DFT results

Within DFT (LDA), the (001) TeSe surface (#19) (16.8 Å thick film) (remark: doubtful: it includes the strain energy of another functional's geometry) is found to have a surface formation energy of 0.22 J/m2.

Within DFT-r2SCAN, the (110) W<sub>5</sub>Mo surface (#12) (9.0 Å thick film) is found to have a surface formation energy of 3.98 J/m2.

Within vdW-DF-cx, the (10-11) Ti<sub>4</sub>C surface (#166) (10.3 Å thick film) (remark: doubtful: it includes the strain energy of another functional's geometry) is found to have a surface formation energy of 2.52 J/m2.

Within DFT-r2SCAN, the (010) Ti<sub>2</sub>CoNiSi<sub>2</sub> surface (#26) (13.8 Å thick film) is found to have a surface formation energy of 2.75 J/m2.

Within DFT-HSE06, the (110) Pd<sub>4</sub>Cu<sub>5</sub> surface (#139) (11.3 Å thick film) (remark: doubtful: it includes the strain energy of another functional's geometry) is found to have a surface formation energy of 1.38 J/m2.

Within DFT-HSE06, the (001) surface of SrGeSe3 (C2/m) (9.4 Å film) (remark: doubtful: it includes the strain energy of another functional's geometry) is found to have a surface formation energy of 0.14 J/m2.

the (110) Sc<sub>2</sub>MoMn surface (#99) (4.3 Å thick film) was studied in PET-OMat-S (machine-learned potential), where its surface formation energy equals 1.35 J/m2.

Within DFT-PBEsol, the (11-20) Pt<sub>2</sub>NiGe<sub>4</sub> surface (#166) (3.9 Å thick film) (remark: doubtful: the cells may differ in a second way, such as a distortion that only some of them made, so their differences needn't come from the stated change) is found to have a surface formation energy of 1.08 J/m2.

The (11-20) surface of Pt4Cu3Al3 (P3m1) (8.3 Å film) was studied in HSEsol (remark: doubtful: it includes the strain energy of another functional's geometry), where its surface formation energy equals 1.48 J/m2.

the (010) BaPbHgO<sub>2</sub>Br<sub>2</sub> surface (#8) (10.3 Å thick film) was studied in DFT-r2SCAN, where its surface formation energy equals 0.36 J/m2.

The (100) surface of Sc4AsS3 (I4/mmm) (5.2 Å film) was studied in r²SCAN+D3(BJ)-ATM, where its surface formation energy equals 0.76 J/m2.

Within SevenNet-l3i5 (machine-learned potential), the (010) orthorhombic NiGe surface (3.4 Å thick film) is found to have a surface formation energy of 0.76 J/m2.

The (010) surface of ScZr2P (Cmcm) (10.4 Å film) was studied in r²SCAN+SOC, where its surface formation energy equals 1.55 J/m2.

Within PET-OMat-S (machine-learned potential), the (010) NiSn<sub>2</sub> surface (#62) (8.0 Å thick film) is found to have a surface formation energy of 0.76 J/m2.

Within DFT-r2SCAN, the (101) surface of Y2Sc4Sn3O2 (I4/mmm) (12.8 Å film) is found to have a surface formation energy of 1.19 J/m2.

Within PET-OMat-S (machine-learned potential), the (10-10) surface of ScPdGa (P-62m) (6.3 Å film) is found to have a surface formation energy of 1.48 J/m2.